First-principles data

Task: estimate the r²SCAN result for W substituting for Cu at the coincidence interface of Al-terminated θ-CuAl2(001) with N-terminated WC-type TaN(0001) (most stable site, one solute atom per 1.08 nm², matched at 3:15 surface cells, rotated by 15°, TaN strained by 0.1% and -3.7%) (remark: an idealized interface, with no sites tried inside the TaN).
Answer: nearest Al neighbour distance from the W solute 2.58 Å, nearest Cu neighbour distance from the W solute 2.59 Å, nearest N neighbour distance from the W solute 3.40 Å, q<sub>Bader</sub> of the W solute -2.02 e and tungsten solute atomic volume from Voronoi analysis 14.6 Å3